{"compound": "BaPd2SrTe2", "space_group": "Pc, no. 7", "method": "HSE06 hybrid DFT", "average distance from Ba to its 12 nearest neighbors [angstrom]": 3.526, "average distance from Sr to its 12 nearest neighbors [angstrom]": 3.513}
{"compound": "ScTaO4", "space_group": "P2/m", "system": "neutral Sc vacancy, 24-atom cell, from the pure elements", "method": "r²SCAN-L", "remark": "doubtful: it includes the strain energy of another functional's geometry", "energy of formation [eV]": 13.33}